Hf2Ir2BiSb [P-4m2, tetragonal] / DFT-PBEsol / polycrystalline shear modulus in the Voigt-Reuss-Hill approximation 67.38 GPa / Young's modulus (Voigt–Reuss–Hill average) 177.3 GPa / elastic stiffness c11 251.7 GPa / elastic stiffness c12 111.8 GPa / elastic stiffness c13 116.8 GPa
Bi2InTeSe3Cl [Cm, monoclinic] / PBEsol+D3 / formation energy -0.6 eV atom⁻¹